Within DFT-r2SCAN, InS in Pnnm (-0.5% biaxial strain in the (100) plane) is found to have a strain energy of 0.242 meV per atom and an average in-plane stress (σxx + σyy)/2 (tensile > 0) of -0.311 GPa.
orthorhombic strontium tin oxide SrSnO3 in No. 63 (uniaxially strained by +1.6% along [100]) was studied in DFT-PBEsol, where its strain energy equals 2.983 meV per atom and its uniaxial stress σ (positive in tension) equals 4.506 GPa.
tetragonal magnesium bismuth oxide MgBi2O6 in No. 136 (-1% biaxial strain parallel to (001)) was studied in r2SCAN+SOC, where its strain energy equals 1.785 meV per atom and its average in-plane stress (σxx + σyy)/2 (tensile > 0) equals -2.270 GPa.
orthorhombic HRhS2 in No. 31 (+1% biaxial strain parallel to (010)) was studied in r2SCAN+D3(BJ), where its strain energy equals 1.806 meV per atom and its average in-plane stress (σxx + σyy)/2 (tensile > 0) equals 1.828 GPa.